Computed values

[MACE-MPA-0 (machine-learned potential)] La2NiZnO6 (R-3), +1.5% uniaxial strain along [0001]: average volume per atom = 12.0 A^3/atom